The reaction O-H* + Ru(EtCp)(dmpd) → O-Ru(EtCp)* + Hdmpd (Ru(EtCp)(dmpd) = (2,4-dimethylpentadienyl)(ethylcyclopentadienyl)ruthenium) on methylated amorphous SiO2 with 2.8 × 10¹⁴ Si-CH3/cm² and 1.4 × 10¹⁴ OH/cm² (SiOCH model) (1.45 nm² periodic slab, gas held at 10 Pa) was studied in transition-state theory on rev-vdW-DF2//r2SCAN+rVV10 (remark: not checked against measurements; one patch of a glass that a learned potential made; the slab may have a lower form), where its kB T² d ln k_des/dT for the gaseous product at 250 °C equals 1.60 eV and its log10 k_des (k_des in s⁻¹) for the gaseous product at 250 °C equals 4.3.
The reaction O-H* + AsH3 → O-AsH2* + H2 on amorphous Al2O3 with 7.2 OH/nm² (1.11 nm² periodic slab, gas held at 10 Pa) was studied in transition-state theory on ωB97M-V//r2SCAN+rVV10 (remark: not checked against measurements; a product has no bond to the surface, and might desorb; includes a surface proton's move; one patch of a glass that a learned potential made; the slab has a lower form), where its log10 k_des (k_des in s⁻¹) for the gaseous product at 250 °C equals 12.9.
the reaction Ru(cymene)(chd)* → Ru(cyclo[C(C(CH3)2)CHCHC(CH3)CHCH])(chd)* + H* on Ru(0001) precovered with 3.8 NH per nm² (1.59 nm² cell, chd: 1,3-cyclohexadiene, cymene: p-cymene) was studied in r2SCAN+rVV10//rev-vdW-DF2 (remark: the same calculation in rev-vdW-DF2 missed its lab check on clean surfaces' barriers; the barrier may be too high, as the path starts above the reactants' lowest state), where its barrier height from the adsorbed reactant to the transition state equals 0.38 eV.
Within HISS, substitutional hydrogen on an oxygen site, H_O, in amorphous indium gallium zinc oxide (In:Ga:Zn = 3:2:1) (remark: a learned potential made the glass; not checked against measurements; leaves out sites that trap nothing; some of its traps are shallow in r2SCAN, and may ionise in a larger cell) is found to have a standard deviation over sites of the Fermi level at which charge states +1 and -1 have equal formation energy of 0.17 eV and a standard deviation of the (+1/-1) charge transition level over sites, after any downhill hop in each charge state of 0.17 eV.
Within RPBE//PBE0-D3(BJ), the gas-phase reaction CH3F → CH3 + F (remark: not checked against measurements) is found to have a 298 K enthalpy of reaction of 446.4 kJ mol⁻¹.
Within ωB97M-V/SMD//B3LYP-D4, the aqueous oxidation of the Si-Si bond of Si(OH)-Si at a corner of a ten-atom cage cut from silicon and capped with H, as on a (111) face (a cluster model of silicon) by H2O2 (3 extra explicit H2O, [etchant] = 1 M, multistep oxidation pathway) (remark: this method missed its lab check) is found to have an electronic part (gas phase) of the Gibbs activation barrier at 25 °C of -22.5 kJ mol⁻¹, a continuum solvation term of the activation Gibbs energy ΔG‡ at 25 °C of 55.6 kJ mol⁻¹, a zero-point correction to the Gibbs free energy barrier at 25 °C of 2.6 kJ mol⁻¹, a thermal enthalpy correction to ΔG‡ (excluding ZPE) at 25 °C of -0.7 kJ mol⁻¹ and an entropic component of the activation free energy (−TΔS, 25 °C) of 57.4 kJ mol⁻¹.
Within ωB97M-V//ωB97X-D3(BJ), the gas-phase dissociation AlCl2(OH)⁺ → AlCl(OH) + Cl⁺ (remark: not checked against measurements) is found to have an energy of dissociation at 0 K of 6.88 eV.
The reaction [C4H4S]* + Mo(CO)6 → [C4H4S]Mo(CO)5* + CO at a full inhibitor layer of thiophene (bound by thiophene → C4H4S*; 2.7 per nm²) on bare (110) face of tungsten (surface cell area 1.48 nm²) was studied in rev-vdW-DF2//r2SCAN+rVV10 (remark: not checked against measurements; other bonds change too), where its reaction energy before product desorption, relative to the separated reactants equals -2.01 eV and its net reaction energy with reactants and products at infinite separation equals 0.55 eV.
Within HSE06, an As–Pt defect pair (AsSi–PtSi) in Si (charge -1, spin 1, about C3v symmetry, nucleus: Si with 1 Pt at 2.31 Å and 3 Si at 2.33 to 2.36 Å, 2.31 Å from the atom with the most spin, mean of 3 alike) (remark: the ground state is unsure; sensitive to the k-mesh; rough, as it's sensitive to the k-mesh; the isotropic part lacks core polarization) is found to have a smallest-magnitude principal value of the ²⁹Si hyperfine tensor of -53.1 MHz, an intermediate-magnitude principal value of the ²⁹Si hyperfine tensor of -53.9 MHz and a largest-magnitude principal value of the ²⁹Si hyperfine tensor of -82.8 MHz.
the gas-phase reaction ZrCp2(OtBu)2 → ZrCp2(OH)(OtBu) + Me2C=CH2 was studied in transition-state theory on ωB97M(2)//PBE0-D3(BJ) (remark: not checked against measurements), where its log10 of the HPL rate constant k∞ in s⁻¹ at 200 °C equals -14.8, its log10 of the HPL rate constant k∞ in s⁻¹ at 300 °C equals -9.9 and its log10 of the HPL rate constant k∞ in s⁻¹ at 400 °C equals -6.4.
The initial uptake of HfCl4 after the inhibitor trimethoxy(propyl)silane (100 Pa; a layer with a one-molecule gap in each cell wherever it stays) on amorphous Si3N4 with 4.3 NH2 and 4.3 NH per nm² versus amorphous SiO2 with 4.1 OH per nm² (precursor at 10 Pa) was studied in transition-state theory on r2SCAN+rVV10 (no better than guessing on published processes) (remark: this method missed its lab check on sticking probabilities; first steps on ideal surfaces, not a film's selectivity; one patch of a glass that a learned potential made; the slab has a lower form; this approach missed its lab check on selectivity; uptake on Si3N4 may be too high), where its log10[uptake rate on Si3N4 / uptake rate on SiO2] at 150 °C equals 0.0, its log10[uptake rate on Si3N4 / uptake rate on SiO2] at 250 °C equals 0.0 and its log10[uptake rate on Si3N4 / uptake rate on SiO2] at 350 °C equals 0.0.
Within r2SCAN, B replacing Ga (BGa) in ZnInGaO4 (space group R3m) is found to have a nearest-neighbour distance dNN of B (neighbour: O), charge +2 of 1.45 Å, a B dopant offset from the lattice site at q = +2 of 0.50 Å, a nearest-neighbour distance dNN of B (neighbour: O), charge +1 of 1.48 Å, a B dopant offset from the lattice site at q = +1 of 0.46 Å, a nearest-neighbour distance dNN of B (neighbour: O), charge 0 of 1.49 Å and a B dopant offset from the lattice site at q = 0 of 0.44 Å.